First-principles data

| formula | space group | case | theory | result |
|---|---|---|---|---|
| bare Ge(100) slab with p(2×2) dimer buckling | - | surface Ge atom (bonded to 3 Ge, and to Al of the adsorbate; 0.2 Å below the adsorbate-free surface's top heavy atom) beside intact adsorbed AlMe2(OiPr), coverage 0.78 per nm² | r²SCAN on r²SCAN+rVV10 geometries | Bader charge of Ge (ground state) -0.34 e; Bader charge of Ge (with the core hole, counting its charge) -0.56 e |
| alpha-quartz GeO2 | P3_121 | (H(i) + Al(Ge)) complex, charge 0 | r2SCAN meta-GGA | Bader charge of Ge (one atom 3.1 Å from the defect's centre) 2.51 e; Bader charge of O (one atom 3.2 Å from the defect's centre) -1.27 e; Bader charge of O (one atom 3.4 Å from the defect's centre) -1.26 e; Bader charge of O (one atom 3.5 Å from the defect's centre) -1.26 e; Bader charge of Ge (one atom 3.9 Å from the defect's centre) 2.51 e; Bader charge of Ge (one atom 4.0 Å from the defect's centre) 2.51 e |